| crystal | space group | system | theory | remark | result |
|---|---|---|---|---|---|
| gas-phase reaction Zn(OMe)2 + H2O → Zn(OH)(OMe) + MeOH | - | - | ωB97M(2)//PBE0-D3(BJ) | not checked against measurements; the saddle lies below the separated products; the reactants first form a complex; the barrier from the reactants' complex may be much higher | single-step enthalpy barrier at 298 K from separated reactants -21.4 kJ mol⁻¹ |
| wurtzite InN | P6$_3$mc | interstitial titanium atom | DFT (r2SCAN) | - | net atomic charge of Ti from Bader analysis, defect charge state +4 1.96 e |
| the gas-phase reaction HfCp2Cl2 + NH3 → HfCp2Cl(NH2) + HCl | - | - | PBE0-D3(BJ) | not checked against measurements | 298 K reaction enthalpy 95.1 kJ mol⁻¹; molar reaction entropy Δ_rS_m at 298 K and 1 bar 0 J/(mol K) |
| rutile SnO$_2$ | P4$_2$/mnm | interstitial tantalum atom | r2SCAN with HSE06 band edges | a lower state may be missing; a further charge may be stable | max. stable charge state q 5 e; lowest stable charge state 0.00 e |